Calculated properties

With r²SCAN, we obtain for ScCr2AlO6 (space group R3) (remark: doubtful) a directional harmonic mean hole mass ⟨1/mh*⟩⁻¹ of 3.796 m_0.
With r2SCAN+D3(BJ), we obtain for In7GaSe4S4 (space group P3m1) (ε_[0001] = +0.75%, uniaxial) a CBM effective mass of 0.19 m_0.